First-principles data

F on Se's site in free-standing monolayer WSe2 (2H) under 4% biaxial tension | rev-vdW-DF2 (remark: a lower bound, as the guest's own compounds aren't counted; not checked against measurements) | neutral-state formation energy, W-rich, relative to F2 gas for F -0.88 eV | neutral-state formation energy, Se-rich, relative to F2 gas for F -0.20 eV
an adatom of N on free-standing monolayer 1T-PtS2 | r2SCAN+rVV10 (remark: the same atoms are lower as another defect; not checked against measurements) | formation energy for charge state q = 0, with N2 gas as the source 2.53 eV
adsorbed Pt atom (Pt_ad) on free-standing monolayer 1T-ZrSe2 | hybrid DFT (HSE06) (remark: a hybrid suits the metal reservoir poorly; not checked against measurements) | E_form (neutral, fcc Pt reference) 0.59 eV
OH on Se's site in free-standing monolayer SnSe (puckered) | r2SCAN+rVV10 (remark: a lower bound, as the guest's own compounds aren't counted; not checked against measurements) | neutral formation energy, Sn-rich, with O from O2 gas and H from H2 gas -1.50 eV | neutral formation energy, Se-rich, with O from O2 gas and H from H2 gas -0.84 eV
(CH)_Se substitutional defect in an isolated GaSe monolayer | r2SCAN+rVV10 (remark: not checked against measurements) | formation energy when neutral (from graphite, H2 gas and solid Se) 2.94 eV
Mg replacing B next to a vacant N site in a free-standing h-BN monolayer | rev-vdW-DF2 (remark: depends on the cell's size; a lower bound, as the guest's own compounds aren't counted; not checked against measurements) | formation energy of the neutral defect (B-rich, Mg from hcp Mg) 5.15 eV | formation energy of the neutral defect (N-rich, Mg from hcp Mg) 5.15 eV
MoS2 (2H, freestanding monolayer, 2% biaxial compression) with W in place of one Mo atom | rev-vdW-DF2 (remark: a lower bound, as the guest's own compounds aren't counted; not checked against measurements) | neutral dopant formation energy in Mo-rich conditions with bcc W as the dopant reference 0.18 eV | neutral dopant formation energy in S-rich conditions with bcc W as the dopant reference -2.46 eV
adatom of Al on the S face of free-standing Janus 2H-WSSe monolayer | r2SCAN+rVV10 (remark: depends on the cell's size; not checked against measurements) | E_form (neutral, fcc Al reference) 2.34 eV
an adatom of Cl on free-standing monolayer ZrNCl (β) | r2SCAN+rVV10 (remark: not checked against measurements) | formation energy for charge state q = 0, with Cl2 gas as the source 1.04 eV
CH on S's site in free-standing monolayer 1T-ZrS2 | hybrid DFT (HSE06) (remark: a lower bound, as the guest's own compounds aren't counted; not checked against measurements) | formation energy for q = 0, Zr-rich, with μ_C set by graphite and μ_H by H2 gas 1.53 eV | formation energy for q = 0, S-rich, with μ_C set by graphite and μ_H by H2 gas 4.18 eV
Pb on Se's site in free-standing monolayer 2H-MoSe2 | hybrid DFT (HSE06) (remark: not checked against measurements) | E_f(q=0) relative to fcc Pb and solid Se 2.55 eV
single Ni atom adsorbed on free-standing pentagonal PdS2 monolayer | hybrid DFT (HSE06) (remark: depends on the cell's size; a hybrid suits the metal reservoir poorly; not checked against measurements) | E_form (neutral, fcc Ni reference) 0.79 eV
an adatom of Al on free-standing monolayer GeS (puckered) | hybrid DFT (HSE06) (remark: the same atoms are lower as another defect; not checked against measurements) | E_form (neutral, fcc Al reference) 1.78 eV
an adatom of F on free-standing monolayer WS2 (2H) under 2% biaxial compression | rev-vdW-DF2 (remark: not checked against measurements) | formation energy for charge state q = 0, with F2 gas as the source -0.47 eV
Si on Ga's site in free-standing monolayer GaTe | rev-vdW-DF2 (remark: a lower bound, as the guest's own compounds aren't counted; not checked against measurements) | formation energy at q = 0 under gallium-rich conditions with diamond-cubic silicon as the Si source 1.60 eV | formation energy at q = 0 under tellurium-rich conditions with diamond-cubic silicon as the Si source 1.03 eV